We ran r²SCAN+rVV10 on the reaction RuO4 → RuO3* + O* at a full inhibitor layer of acetic acid (bound by AcOH → C2H3O2* + ½ H2; 5.6 per nm²), less one molecule per cell, on clean (100) surface of TiN (cell footprint 1.78 nm²) (remark: an unconfirmed saddle; its electronic state is in doubt) and found that its TS bond length of the reacting Ru–O pair is 2.50 Å and its TS bond length of the reacting O–Ti pair is 1.66 Å.